compound & symmetry & system & theory & result \\
\hline
Cd$_4$Mg$_3$S$_5$Se$_2$ & R3m & - & DFT-PBEsol & lowest optical phonon frequency at Γ (imaginary shown as negative) 23.27 cm-1 \\
Zn$_7$S$_2$Te$_5$ & R3m & - & DFT-r2SCAN & lowest optical phonon frequency at Γ (imaginary shown as negative) 26.16 cm-1; directionally averaged lattice thermal conductivity κ$_L$ at 300 K 6.243 W m-1 K-1; 300 K lattice thermal conductivity (LTC) transverse to the c axis 6.405 W m-1 K-1; c-axis phonon thermal conductivity κ$_{ph}$ at T = 300 K 5.919 W m-1 K-1; isotopically pure lattice thermal conductivity κ$_{pure}$ at 300 K, averaged over x, y and z 6.390 W m-1 K-1 \\
Zn$_3$Be$_2$S$_4$Se & I-4m2 & - & DFT-r2SCAN & lowest optical phonon frequency at Γ (imaginary shown as negative) 73.97 cm-1; directionally averaged lattice thermal conductivity κ$_L$ at 300 K 22.68 W m-1 K-1; 300 K lattice thermal conductivity (LTC) transverse to the c axis 26.35 W m-1 K-1; isotopically pure lattice thermal conductivity κ$_{pure}$ at 300 K, averaged over x, y and z 24.52 W m-1 K-1 \\
Al$_3$GaN$_3$As & Cm & pressurized to 4 GPa & SevenNet-0 (machine-learned potential) & lowest optical phonon frequency at Γ (imaginary shown as negative) 91.46 cm-1 \\
Zr$_2$P$_2$O & C2/m & -3% biaxial strain parallel to (100), zero out-of-plane strain & DFT-PBEsol & lowest optical phonon frequency at Γ (imaginary shown as negative) 114.3 cm-1 \\
CaGa3 & Pm-3m & - & DFT-HSE06 & lowest optical phonon frequency at Γ (imaginary shown as negative) 62.35 cm-1 \\
beta-krypton(II) fluoride & P4$_2$/mnm & pressurized to 0.5 GPa & BEEF-vdW & lowest optical phonon frequency at Γ (imaginary shown as negative) 39.24 cm-1 \\
PdAlSb & F-43m & - & DFT (LDA) & lowest optical phonon frequency at Γ (imaginary shown as negative) 169.3 cm-1 \\
In4Bi & P-3m1 & +0.8% uniaxial strain along [1-100] & DFT-r2SCAN & lowest optical phonon frequency at Γ (imaginary shown as negative) 15.19 cm-1 \\
InSc$_2$Te & R3m & - & DFT-HSE06 & lowest optical phonon frequency at Γ (imaginary shown as negative) 75.82 cm-1 \\
PtMgO$_3$ & Cmcm & - & PET-OMat-S+D3(BJ) (machine-learned potential) & lowest optical phonon frequency at Γ (imaginary shown as negative) 82.12 cm-1 \\
Al$_3$PAsSb & Cm & sheared by +4.5% between the [010] and [001] axes & DFT-r2SCAN & lowest optical phonon frequency at Γ (imaginary shown as negative) 54.99 cm-1 \\
Au$_4$HfSc & P4/mmm & - & DFT-PBEsol & lowest optical phonon frequency at Γ (imaginary shown as negative) 65.12 cm-1; e-ph resistivity at 300 K (I ∥ ab) 11.76 μΩ cm; phonon-limited electrical resistivity ρ$_c$ at 300 K 117.1 μΩ cm; electron-phonon coupling parameter 0.177; average distance an electron travels between collisions at 300 K 14.47 nm \\
In7PAs6 & R3m & - & CHGNet 0.3.0 (machine-learned potential) & lowest optical phonon frequency at Γ (imaginary shown as negative) 10.14 cm-1 \\
Al$_2$AsSb & P-4m2 & under biaxial strain of -1.2% in the (001) plane & DFT-HSE06 & lowest optical phonon frequency at Γ (imaginary shown as negative) 84.30 cm-1 \\
VFe4AlSn2 & R-3m & - & PET-OMat-S (machine-learned potential) & lowest optical phonon frequency at Γ (imaginary shown as negative) 113.4 cm-1 \\